DFT results

ordered Mg₀.₅Cd₀.₂₅Hg₀.₂₅Se (Cm, monoclinic) was studied in N12, where its formation enthalpy equals -0.69 eV/atom.

Within HISS, HfZr₅AlAs₂ (Amm2, orthorhombic) is found to have a theoretical energy gap of 0.00 eV.

Within DFT (LDA), the (100) surface of CaRhSi (P4/nmm) (14.3 Å film) is found to have an electronic density of states near the Fermi level (within about 0.2 eV) of 0.578 states/eV per atom.

The (100) surface plane of Ba₃Sr₂Ca (Cmmm, orthorhombic) (16.6 Å thick layer) was studied in DFT-HSE06, where its WF equals 2.43 eV.